compound; system; theory; remark; result
clean (100) surface of tungsten; one impact of a neutral 15 eV He atom, projectile launched perpendicular to the surface, aimed to miss top-layer tungsten by 1.19 Å and tungsten 1.5 Å deep by 1.11 Å, 0 K substrate, depths taken from the highest host atom, negative above it; r2SCAN molecular dynamics; one trajectory, not a mean; "distance from the impinging particle to its closest neighbor after 0.5 fs of simulation time 3.48 Å; distance from the impinging particle to its closest neighbor after 2.9 fs of simulation time 2.88 Å; distance from the impinging particle to its closest neighbor after 5.3 fs of simulation time 2.30 Å; distance from the impinging particle to its closest neighbor after 7.8 fs of simulation time 1.78 Å; distance from the impinging particle to its closest neighbor after 10.4 fs of simulation time 1.39 Å; distance from the impinging particle to its closest neighbor after 13.5 fs of simulation time 1.49 Å"
Mo(N(CH₃)₂)4/purge/H₂/purge sequence for thermal ALD of Mo on Mo(110); doses: 10 Pa for 2 s then 100 Pa for 10 s, with 5 s purges; a mean-field microkinetic model on r2SCAN+rVV10//rev-vdW-DF2 (worse than guessing on published processes); "this model missed its lab check; the model has no sink for the precursor's carbon, so any that stays limits growth; saturation is unsure, as dense layers rebuild the surface; no growth of Mo, with solid C favoured; that may be false, as this functional puts deposition too far uphill"; "net per-cycle Mo growth at 100 °C 0.00 atoms/nm²; net per-cycle Mo growth at 200 °C 0.00 atoms/nm²; net per-cycle Mo growth at 300 °C 0.00 atoms/nm²"